Simulation summary

PET-OMat-S (machine-learned potential) gives intermetallic Ti₄RuAl₅ [P4/mmm] (remark: without LO-TO splitting) a highest optical phonon frequency at Γ of 328 cm⁻¹.

DFT-r2SCAN gives the palladium tantalum oxide PdTa₂O₆ [P4̄2₁m] a formation energy of -2.4 eV/atom.

HISS+SOC predicts that ordered Zr₁.₅Ti₀.₅CGa [P3m1] has a volume of 16 Å³/atom.

DFT-r2SCAN gives H4SnNBr3 [R3] a CBM effective mass of 0.54 mₑ.

DFT-r2SCAN predicts that intermetallic Mg₂Sc₂Pd₃Pt₉ [Cm] (Cm ordering, 42% unlike pairs) has a volume of 15 Å³/atom.

DFT-PBEsol gives Mn3CoGa4 [P4/mmm] (on the lattice of Mn3CoAl4) a density of electronic states g(E) within roughly 0.2 eV on either side of the Fermi level of 0.457 states/eV per atom, a spin polarization around the Fermi energy of -27.07 % and a maximum atom-resolved spin moment of 2.328 μB.

revTPSS predicts that Xe [Fm3̄m] (under an applied pressure of 4.5 GPa) has a theoretical band gap of 6.5 eV. Experimentally, Xe (solid, Fm-3m) at ambient pressure has a band gap of 9.33 eV.

DFT-PBEsol predicts that the copper tantalum vanadium oxide CuTaVO₆ [P1̄] (P1̄ ordering, 33% unlike pairs) (remark: not the ground state; doubtful: the gap is so narrow that the bands may be crossed or inverted) has a theoretical band gap of 0.1 eV.